{"formula": "Yb2CdS4", "sg": "Fd-3m", "xc": "PBE0", "spin magnetic moment of Yb [μB]": 0.98}